Computed values

r²SCAN gives Pd8TiV3 in C2/m an atomic volume of 14.4 Å3/atom.

TASK gives a neutral iodine monovacancy (site 2 of 2) in GeI3In in Cmcm (30 atoms/cell) a largest on-site spin moment of 0.101 μB.